Computed values

intact In–O bond near the amorphous Al2O3/amorphous InGaZn4O7 interface, 2.0 Å into the amorphous InGaZn4O7 from interface 2, total charge 0, reaction: In-O + H2O → In-OH + H-O
functional: r2SCAN + transition-state theory with a kT/h prefactor
remark: one path at one site in one model; more than one step, with one saddle converged; not checked against measurements
log10(kf/s⁻¹) with zero-point energy correction at 125 °C: 4.8
log10(kf/s⁻¹) with zero-point energy correction at 400 °C: 8.3
log10 of the ZPE-corrected reverse rate constant in s⁻¹ at 125 °C: 7.0
log10 of the ZPE-corrected reverse rate constant in s⁻¹ at 400 °C: 9.6

Ge dangling bond back-bonded to two Ge and one O near the GeO2/Ge(001) interface, 0.9 Å into the Ge from interface 1, total charge 0, reaction: Ge-H → bare Ge + H on a nearby anion
functional: r2SCAN + transition-state theory with a kT/h prefactor
remark: one path at one site in one model; not checked against measurements
log10(kf/s⁻¹) with zero-point energy correction at 125 °C: 3.8
log10(kf/s⁻¹) with zero-point energy correction at 400 °C: 7.8

Si dangling bond back-bonded to two Si and one O near the Al2O3/Si(001) interface, 0.6 Å into the Si from interface 2, the lower (001) face of Si against Al2O3, total charge 0, reaction: Si-H → bare Si + H in a nearby bond
functional: RPBE + transition-state theory with a kT/h prefactor
remark: one path at one site in one model; the same calculation in HSE06 missed its lab check
log10(kf/s⁻¹) with zero-point energy correction at 125 °C: -18.0
log10(kf/s⁻¹) with zero-point energy correction at 400 °C: -5.2
log10 of the ZPE-corrected reverse rate constant in s⁻¹ at 125 °C: 7.0
log10 of the ZPE-corrected reverse rate constant in s⁻¹ at 400 °C: 9.6

regular O atom near the interface of Al2O3 on cation-terminated In0.5Ga0.5As(001), 0.6 Å into the amorphous Al2O3 from interface 2, the lower cation-terminated (001) face of In0.5Ga0.5As against Al2O3, total charge +1, reaction: H in a bond of the channel → H on the interface's O
functional: HSE06 + transition-state theory with a kT/h prefactor
remark: one path at one site in one model; the bonds that change differ from those named; not checked against measurements
log10(kf/s⁻¹) with zero-point energy correction at 125 °C: 5.5
log10(kf/s⁻¹) with zero-point energy correction at 400 °C: 8.8
log10 of the ZPE-corrected reverse rate constant in s⁻¹ at 125 °C: -1.0
log10 of the ZPE-corrected reverse rate constant in s⁻¹ at 400 °C: 4.9

a regular Si-Si bond near the interface of SiO2 on Si0.5Ge0.5(001) strained to Si, 1.6 Å into the Si0.5Ge0.5 from interface 1, total charge 0, reaction: among the atoms of Si-Si + H2O, a step that breaks Si-Si and O-H and forms Si-O, Si-H and Si-O
functional: r2SCAN + transition-state theory with a kT/h prefactor
remark: one path at one site in one model; a more direct path may be much lower; not checked against measurements
log10(kf/s⁻¹) with zero-point energy correction at 125 °C: -15.7
log10(kf/s⁻¹) with zero-point energy correction at 400 °C: -3.8
log10 of the ZPE-corrected reverse rate constant in s⁻¹ at 125 °C: -13.6
log10 of the ZPE-corrected reverse rate constant in s⁻¹ at 400 °C: -2.6

S vacancy in the interfacial region of the h-BN/ML-MoS2 stack, 1.5 Å into the monolayer MoS2 from interface 1, total charge 0, reaction: the S vacancy + H2 → 2 H on its cations
functional: r2SCAN+rVV10 + transition-state theory with a kT/h prefactor
remark: one path at one site in one model; may include a change elsewhere in the stack; a lower spin state wasn't relaxed; not checked against measurements
log10(kf/s⁻¹) with zero-point energy correction at 125 °C: 8.0
log10(kf/s⁻¹) with zero-point energy correction at 400 °C: 10.2
log10 of the ZPE-corrected reverse rate constant in s⁻¹ at 125 °C: 1.0
log10 of the ZPE-corrected reverse rate constant in s⁻¹ at 400 °C: 6.1

N dangling bond (back-bonded to two Si) near the nitrided SiO2/Si(110) interface, 0.3 Å into the amorphous SiO2 from interface 2, total charge 0, reaction: N-H → bare N + H in a nearby bond
functional: HISS + transition-state theory with a kT/h prefactor
remark: one path at one site in one model; not checked against measurements
log10(kf/s⁻¹) with zero-point energy correction at 125 °C: -28.2
log10(kf/s⁻¹) with zero-point energy correction at 400 °C: -11.2
log10 of the ZPE-corrected reverse rate constant in s⁻¹ at 125 °C: -1.2
log10 of the ZPE-corrected reverse rate constant in s⁻¹ at 400 °C: 4.8

silicon dangling bond back-bonded to one oxygen and two germanium atoms near the interface of HfO2/SiO2 on Si0.75Ge0.25(001) biaxially strained to match silicon, 0.4 Å into the Si0.75Ge0.25 from interface 4, the lower (001) face of Si0.75Ge0.25 against SiO2, total charge 0, reaction: Si• + H2O → Si-OH + H
functional: LC-ωPBE + transition-state theory with a kT/h prefactor
remark: one path at one site in one model; the molecule starts bonded to another atom; the released atom ends up bonded, not free; more than one step, with one saddle converged; not checked against measurements
log10(kf/s⁻¹) with zero-point energy correction at 125 °C: -8.5
log10(kf/s⁻¹) with zero-point energy correction at 400 °C: 0.4